First-principles data

Pd2CuP (Pnma) by r²SCAN → orbital-resolved DOS at EF for Pd 4d (eV⁻¹ per Pd atom) 0.26, orbital-resolved DOS at EF for Cu 3d (eV⁻¹ per Cu atom) 0.13, orbital-resolved DOS at EF for P 3p (eV⁻¹ per P atom) 0.44
Ca2Pt3Al9 (C2/c) by r²SCAN → orbital-resolved DOS at EF for Ca 3d (eV⁻¹ per Ca atom) 0.24, orbital-resolved DOS at EF for Pt 5d (eV⁻¹ per Pt atom) 0.067, orbital-resolved DOS at EF for Al 3p (eV⁻¹ per Al atom) 0.12
BaPd4In4 (I4/m) by r²SCAN → orbital-resolved DOS at EF for Ba 5d (eV⁻¹ per Ba atom) 0.31, orbital-resolved DOS at EF for Pd 4d (eV⁻¹ per Pd atom) 0.17, orbital-resolved DOS at EF for In 5s (eV⁻¹ per In atom) 0.093, orbital-resolved DOS at EF for In 5p (eV⁻¹ per In atom) 0.48
Ti4Zn2CN (P-3m1) by r²SCAN → orbital-resolved DOS at EF for Ti 3d (eV⁻¹ per Ti atom) 0.82, orbital-resolved DOS at EF for Zn 3d (eV⁻¹ per Zn atom) 0.020, orbital-resolved DOS at EF for C 2p (eV⁻¹ per C atom) 0.070, orbital-resolved DOS at EF for N 2p (eV⁻¹ per N atom) 0.063
La2Ag3ZnGa4 (P-4m2) by r²SCAN → orbital-resolved DOS at EF for La 5d (eV⁻¹ per La atom) 0.91, orbital-resolved DOS at EF for La 4f (eV⁻¹ per La atom) 0.093, orbital-resolved DOS at EF for Ag 4d (eV⁻¹ per Ag atom) 0.083, orbital-resolved DOS at EF for Zn 3d (eV⁻¹ per Zn atom) 0.012, orbital-resolved DOS at EF for Ga 4s (eV⁻¹ per Ga atom) 0.038, orbital-resolved DOS at EF for Ga 4p (eV⁻¹ per Ga atom) 0.47
Cu2AlSe3 (Cc) by r²SCAN → orbital-resolved DOS at EF for Cu 3d (eV⁻¹ per Cu atom) 0.63, orbital-resolved DOS at EF for Al 3p (eV⁻¹ per Al atom) 0.049, orbital-resolved DOS at EF for Se 4p (eV⁻¹ per Se atom) 0.57
TaNiB (Cmcm) by r²SCAN → orbital-resolved DOS at EF for Ta 5d (eV⁻¹ per Ta atom) 0.43, orbital-resolved DOS at EF for Ni 3d (eV⁻¹ per Ni atom) 0.44, orbital-resolved DOS at EF for B 2p (eV⁻¹ per B atom) 0.054
Y2Ru2Al (C2/c) by r²SCAN → orbital-resolved DOS at EF for Y 4d (eV⁻¹ per Y atom) 0.40, orbital-resolved DOS at EF for Ru 4d (eV⁻¹ per Ru atom) 0.85, orbital-resolved DOS at EF for Al 3p (eV⁻¹ per Al atom) 0.34